{"compound": "Pd7In", "space_group": "I4/mmm", "method": "PET-MAD-S 1.6 (machine-learned potential)", "shear modulus (VRH average) [GPa]": 42.95, "Hill Young's modulus EH [GPa]": 118.1, "elastic stiffness coefficient c11 [GPa]": 190.2, "elastic stiffness coefficient c12 [GPa]": 133.2, "elastic stiffness coefficient c13 [GPa]": 145.9, "elastic stiffness coefficient c33 [GPa]": 187.3}
{"compound": "LuNbO4", "space_group": "P2/c", "method": "HSE06+BSE", "remark": "doubtful", "binding energy of the lowest Q = 0 exciton [eV]": 0.921, "n_BSE(589 nm)": 2.269}
{"compound": "Na2HgSiSSe3", "space_group": "Cm", "method": "mBJ", "mh* (harmonic average over directions) [m₀]": 1.137}
{"compound": "GeSc2Se4", "space_group": "R3m", "method": "hybrid DFT (HSE06)", "remark": "doubtful: it includes the strain energy of another functional's geometry", "ΔEf [eV per atom]": -1.39}
{"compound": "solid hydrogen peroxide (HO)", "space_group": "P4_12_12", "system": "at 6 GPa", "method": "MACE-MPA-0+D3(BJ) (machine-learned potential)", "lowest zone-center optical phonon frequency (negative if imaginary) [cm^-1]": 101.3}
{"compound": "zirconium monosulfide", "space_group": "P4/nmm", "system": "+2% biaxial strain in the (001) plane, other dimensions held", "method": "HSE03", "strain energy per atom [meV per atom]": 12.53, "mean in-plane stress σ∥ (positive = tensile) [GPa]": 5.625}
{"compound": "TiNb2TaC4", "space_group": "Pmm2", "method": "PET-OMat-S (machine-learned potential)", "ΔEf [eV per atom]": -0.67}
{"compound": "HfRuCu4", "space_group": "F-43m", "method": "DFT-PBEsol", "K0 [GPa]": 194}